Computed values

r²SCAN with hybrid band edges run on amorphous Ta0.8La0.2O1.97N0.22 on monolayer WSe2 (remark: a learned potential made the glass; this method failed its lab check) finished: CBM of Ta0.8La0.2O1.97N0.22 relative to WSe2 = 0.647 eV, VBM of WSe2 relative to Ta0.8La0.2O1.97N0.22 = 2.483 eV
r²SCAN with HSE06 band edges run on WIr3/Si(111) metal-semiconductor junction (remark: this method failed its lab check) finished: electron injection barrier = 0.67 eV, hole injection barrier = 0.45 eV
r²SCAN with HSE06 band edges run on NiGa on AlN(0001) (remark: this method failed its lab check) finished: electron injection barrier = 2.74 eV, hole injection barrier = 2.86 eV
r²SCAN+rVV10 with HSE06 band edges run on Zr(0001) coating on Mg-terminated KMgF3(001) (cubic perovskite type) finished: electron injection barrier = 3.27 eV
r²SCAN with HSE06 band edges run on Ti2Pd3/Ge(100) metal-semiconductor junction (remark: this method failed its lab check) finished: electron injection barrier = 0.62 eV, hole injection barrier = 0.03 eV
r²SCAN+rVV10 with HSE06 band edges run on Pd(111) on Li2CO3(001) (zabuyelite structure) finished: electron injection barrier = 4.48 eV
r²SCAN with HSE06 band edges run on Pd5B2/Si(100) metal-semiconductor junction (remark: this method failed its lab check) finished: electron injection barrier = 0.60 eV, hole injection barrier = 0.52 eV
r²SCAN+rVV10 with HSE06 band edges run on TaB(010) [Cmcm]/CdS(110) [F-43m] (remark: this method failed a lab check: a barrier's change between two metals on one substrate) finished: electron injection barrier = -0.05 eV, hole injection barrier = 2.16 eV
r²SCAN with HSE06 band edges run on ErH2/InAlAs2(001) metal-semiconductor junction (remark: this method failed its lab check; 4f levels left out) finished: electron injection barrier = 0.47 eV, hole injection barrier = 0.89 eV
r²SCAN+rVV10 with HSE06 band edges run on Ti5Al2C3(0001) [R-3m]/Sr3BiN(110) [Pm-3m] (remark: this method failed a lab check: a barrier's change between two metals on one substrate) finished: electron injection barrier = 0.57 eV
HSE06 run on Al_Si at the B-type NiSi2/Si(111) interface, 1.95 x 10^14 cm^-2 (remark: an idealized interface; the same calculation in r2SCAN failed its lab check) finished: n-type SBH = 1.02 eV, hole Schottky barrier height = 0.13 eV
r²SCAN+rVV10 with HSE06 band edges run on ZrRu(111) [Pm-3m]/BaSi2O5(100) [Pnma] (remark: this method failed a lab check: a barrier's change between two metals on one substrate) finished: electron injection barrier = 0.85 eV, hole injection barrier = 5.84 eV
r²SCAN+rVV10 with HSE06 band edges run on YAg(110) [Pm-3m]/SiO2(10-10) [P3_221] (remark: this method failed a lab check: a barrier's change between two metals on one substrate) finished: electron injection barrier = 3.09 eV, hole injection barrier = 4.78 eV
r²SCAN with HSE06 band edges run on Zr3In/AlAs(110) metal-semiconductor junction (remark: this method failed its lab check) finished: electron injection barrier = 0.56 eV, hole injection barrier = 1.43 eV
r²SCAN with HSE06 band edges run on Zr3Au/BP(110) metal-semiconductor junction (remark: this method failed its lab check) finished: electron injection barrier = 1.44 eV, hole injection barrier = 0.51 eV
r²SCAN+rVV10 with HSE06 band edges run on Sr2Nb5O9(001) [P4/mmm]/Ga2O3(100) [C2/m] (remark: this method failed a lab check: a barrier's change between two metals on one substrate) finished: electron injection barrier = 0.16 eV, hole injection barrier = 4.00 eV
r²SCAN+rVV10 with HSE06 band edges run on Ru(0001) on HfO2(001) (tetragonal zirconia structure) finished: electron injection barrier = 2.23 eV
r²SCAN with HSE06 band edges run on La5Si3/Ga2AsSb(001) metal-semiconductor junction (remark: this method failed its lab check) finished: electron injection barrier = -0.10 eV, hole injection barrier = 0.51 eV
r²SCAN with HSE06 band edges run on Zn on ZnO(10-10) (remark: this method failed its lab check) finished: electron injection barrier = 0.01 eV, hole injection barrier = 2.49 eV
r²SCAN with HSE06 band edges run on VB2/SiGe(100) metal-semiconductor junction (remark: this method failed its lab check) finished: electron injection barrier = 0.63 eV, hole injection barrier = 0.40 eV
r²SCAN+rVV10 with HSE06 band edges run on Nb3Pt(110) [Pm-3n]/CdTe(110) [F-43m] (remark: this method failed a lab check: a barrier's change between two metals on one substrate) finished: electron injection barrier = 0.18 eV, hole injection barrier = 1.11 eV
r²SCAN+rVV10 with HSE06 band edges run on CuSe2(010) [Pnnm]/IrF3(10-14) [R-3c] (remark: this method failed a lab check: a barrier's change between two metals on one substrate) finished: electron injection barrier = 2.41 eV, hole injection barrier = 0.82 eV
r²SCAN with HSE06 band edges run on Ni2In3/AlN(10-10) metal-semiconductor junction (remark: this method failed its lab check) finished: electron injection barrier = 2.84 eV, hole injection barrier = 2.76 eV
r²SCAN+rVV10 with HSE06 band edges run on Sb2Te(0001) [P-3m1]/Ag5SbS4(110) [Cmc2_1] (remark: this method failed a lab check: a barrier's change between two metals on one substrate) finished: electron injection barrier = -0.04 eV, hole injection barrier = 1.52 eV